First-principles data

Formula, Case, Functional, Remark, Bader charge of the reacting Mo atom at the transition state [e], Bader charge of the reacting N atom at the transition state [e]
"amorphous TiO2 with 4.1 OH per nm², carrying the product of O-H* + Mo(NtBu)2(NMe2)2 → O-Mo(NtBu)2(NMe2)* + HNMe2", "reaction Mo(NtBu)2(NMe2)* + H2 → MoH(NtBu)2* + HNMe2 (with further changes of bonds), 1.46 nm² cell", r2SCAN+rVV10, one patch of a glass that a learned potential made; other bonds change too; the precursor's own reaction is doubtful, 2.28, -1.15